First-principles data

cubic Ir [Fm-3m], vacancy-mediated migration of Y, substitutional on the Ir site, paired with V_Ir by RPBE on r2SCAN geometries (remark: the same calculation in r2SCAN missed its lab check on differences between solutes) -> activation energy of diffusion with equilibrium vacancies 3.37 eV, activation energy of diffusion at a fixed vacancy concentration 1.89 eV
junction between the nitrogen-terminated (111) face of rock-salt TaN and the (111) face of face-centered cubic iridium, stacking from bottom to top, 3:4 coincidence cell, strain ≤ 0.5%, close-packed rows rotated by 30° from one crystal to the next by r2SCAN (remark: an idealized interface; a layer is distorted or partly rebuilt) -> net Bader charge per area of the lower TaN 7.7 e/nm², net Bader charge per area of the upper Ir -7.7 e/nm²
interstitial H near the Si(111)/Si3N4 interface, site in a-Si3N4 at 0.9 Å from interface no. 1, coordinated by 1 N in the +1 state and by 1 N in the -1 state by TASK (remark: one site in one model; one charge is only metastable; the H stays a proton, with its electrons on the stack's own atoms; the same calculation in HSE06 missed its lab check) -> transition level above valence band of Si (+1/0) 1.42 eV
FE Hf0.5Zr0.5O2(111) (Pca2_1) between (111)-oriented rhodium plates with no voltage across them, 6 cation planes thick, ordered alloy, fcc Rh strained to fit the film, abrupt single-domain model, polarization counted from cubic fluorite, with 1/2 O removed for each outermost cation at its top interface, polarized toward the top interface, planes counted from the interface that the polarization points away from by r2SCAN+rVV10 (remark: not checked against measurements) -> density of states at the Fermi level in cation plane 1 0.046 per eV per cation, density of states at the Fermi level in cation plane 2 0.0028 per eV per cation, density of states at the Fermi level in cation plane 3 0.00013 per eV per cation, density of states at the Fermi level in cation plane 4 0.00024 per eV per cation, density of states at the Fermi level in cation plane 5 0.0047 per eV per cation, density of states at the Fermi level in cation plane 6 0.097 per eV per cation
orthorhombic HfO2 [Pca21], point defect W_Hf, charge -3, spin 1/2, about C1 symmetry, nucleus: Hf with 7 O at 2.05 to 2.25 Å, 3.62 Å from the atom with the most spin by r2SCAN on HSE06 geometries (remark: the electron may be partly the host's own) -> net spin on the atom (in its Voronoi cell) 0.008 electrons
indium gallium oxide (amorphous, 1 In per 2 Ga), O atom (bonded to 3 Ga; 2.79 Å from the defect) at an O vacancy (charge 0; the missing O was bonded to 3 Ga; nearest metals Ga at 1.5 Å, Ga at 1.6 Å, Ga at 2.6 Å, In at 3.1 Å and Ga at 3.4 Å) by r2SCAN (remark: such values missed their lab check; a learned potential made the glass) -> quadrupole coupling C_Q of ¹⁷O 6.06 MHz, field-gradient asymmetry η 0.26
bare (100) face of TiN, surface N atom (bonded to 5 Ti, and to Al of the adsorbate; 0.2 Å above the adsorbate-free surface's top heavy atom) beside intact adsorbed AlMeCl2, adsorbed at an areal density of 0.86/nm² by r2SCAN+rVV10 -> shortest bond length N-Ti 2.21 Å, longest bond length N-Ti 2.25 Å, bond length N-Al (to the adsorbate) 1.89 Å
unsupported (11-20) film of hexagonal (P-3m1) La2O3, 7 cation layers thick, indices in the a, b, c = 3.9, 3.9, 6.1 Å setting, adsorbate-free by one-shot HSE06 on r2SCAN+rVV10 orbitals and geometries (remark: not checked against measurements; the k-mesh can miss a band edge) -> ionisation energy (mean of both faces) 4.79 eV, electron affinity (mean of both faces) 0.85 eV, calculated band gap (counting any surface states) 3.94 eV